Calculated properties

oxygen vacancy with incorporated sulfur near the interface between amorphous SiO$_{2}$ and the amorphous InGaZnO$_{4}$ beneath it, depth in a-SiO$_{2}$ = 1.6 Å, relative to interface 1
functional: DFT-HSE06
remark: one site in one model; not checked against measurements
passivation reaction energy (negative if exothermic) exchanging atoms with orthorhombic S$_{8}$, Fermi level at mid-gap of amorphous InGaZnO$_{4}$: 1.61 eV
passivation energy, H$_{2}$S in and H$_{2}$ out, exothermic < 0, Fermi level at amorphous InGaZnO$_{4}$ mid-gap: 2.04 eV